Within r²SCAN, Ag2SiSn (No. 123) is found to have a mean atomic volume of 19 Å³ per atom.